Calculated properties

r2SCAN meta-GGA predicts that Y6CrSi2S14 (P1) (for T = 600 K) has a lattice thermal conductivity (a) of 1.0 W/(m K), a lattice thermal conductivity (b) of 0.98 W/(m K) and a lattice thermal conductivity (c) of 0.95 W/(m K).
HSE06 with spin–orbit coupling gives holes in AgIn5Se4S4 (P-42m) a Seebeck coefficient at 300 K (doping 1e+18 per cm³) of 660 μV/K, a Seebeck coefficient at 300 K (doping 1e+19 per cm³) of 461 μV/K, a Seebeck coefficient at 300 K (doping 1e+20 per cm³) of 263 μV/K and a Seebeck coefficient at 300 K (doping 1e+21 per cm³) of 78 μV/K.
r2SCAN meta-GGA gives Na2TiO3 (C2/c) a mean on site force constant (Na) of 72 N/m, a mean on site force constant (Ti) of 482 N/m and a mean on site force constant (O) of 205 N/m.
r2SCAN+U predicts that BiCoO(AsO4) (P-1) has a rms displacement at 298 K (Bi, a) of 0.087 Å, a rms displacement at 298 K (Bi, b) of 0.074 Å, a rms displacement at 298 K (Bi, c) of 0.089 Å, a rms displacement at 298 K (Co, a) of 0.080 Å, a rms displacement at 298 K (Co, b) of 0.099 Å and a rms displacement at 298 K (Co, c) of 0.089 Å.
r2SCAN meta-GGA gives MgO2 (Pa-3) (for T = 300 K) a lattice thermal conductivity of 39 W/(m K), an isotopically pure lattice thermal conductivity of 42 W/(m K), a lattice thermal conductivity in 100 nm grains of 25 W/(m K), a lattice thermal diffusivity of 13 mm²/s, an isochoric heat capacity of 3.14 MJ/(m³ K) and a heat capacity weighted anharmonic linewidth percent of frequency of 0.77.
HSE06 with spin–orbit coupling predicts that electrons in Cs2AgTaS4 (Fddd) has a highest power factor over relaxation time (300 K) of 7.9 ×10¹⁰ W/(m K² s), a highest power factor over relaxation time (600 K) of 12 ×10¹⁰ W/(m K² s) and a highest power factor over relaxation time (900 K) of 13 ×10¹⁰ W/(m K² s).
r2SCAN meta-GGA gives GaSi3C3N (Pm) (for T = 300 K) a frequency below which heat is carried (50%) of 99 cm-1 and a frequency below which heat is carried (90%) of 322 cm-1.
r2SCAN meta-GGA gives BaTiO3 (C2/c) (for T = 300 K) a frequency below which heat is carried in 100 nm grains (50%) of 71 cm-1 and a frequency below which heat is carried in 100 nm grains (90%) of 368 cm-1.
r2SCAN+U predicts that CaFe2Ti2(PO4)6 (R3) has a highest phonon frequency of 1211 cm-1, a highest longitudinal phonon frequency at gamma of 1202 cm-1, a mean phonon frequency of 484 cm-1, a Debye temperature of the mean phonon frequency of 928 K, a widest phonon gap of 265 cm-1 and a zero point energy of 90.0 meV/atom.
r2SCAN meta-GGA predicts that HoPS4 (I4_1/acd) has a vibrational free energy (50 K) of 46 meV/atom, a vibrational free energy (100 K) of 43 meV/atom, a vibrational free energy (200 K) of 27 meV/atom, a vibrational free energy (298 K) of 2 meV/atom, a vibrational free energy (600 K) of -115 meV/atom and a vibrational free energy (1000 K) of -327 meV/atom.
HSE06 with spin–orbit coupling predicts that holes in Na2U2SiO8F2 (I4_1/amd) has a Seebeck coefficient at 600 K (doping 1e+18 per cm³) of 676 μV/K, a Seebeck coefficient at 600 K (doping 1e+19 per cm³) of 479 μV/K, a Seebeck coefficient at 600 K (doping 1e+20 per cm³) of 285 μV/K and a Seebeck coefficient at 600 K (doping 1e+21 per cm³) of 104 μV/K.
r2SCAN meta-GGA predicts that ZnScRhO4 (Imma) has a mean longitudinal polar phonon of 61 meV.
r2SCAN+rVV10 predicts that Ba2SrBi2 (Cmc2_1) (for T = 300 K) has a cubic forces at classical thermal displacements percent of harmonic of 20, a four phonon percent of heat carrying phonons scattering of 9 and a tunnelling percent of conductivity of 13.
r2SCAN meta-GGA predicts that LaP5 (P21/m) (at 300 K) has a cubic forces at classical thermal displacements percent of harmonic of 17, a four phonon percent of heat carrying phonons scattering of 9 and a tunnelling percent of conductivity of 8.
r2SCAN meta-GGA predicts that BaY2Si2O7F2 (P-1) (for T = 300 K) has a median free path (heat carriers) of 35 nm, a median speed (heat carriers) of 3.1 km/s and a median lifetime (heat carriers) of 11 ps.
HSE06 hybrid DFT gives the Ba 3d5/2 core level of Ba2CaS3 (Immm) a binding energy from the valence band top of 774.08 eV.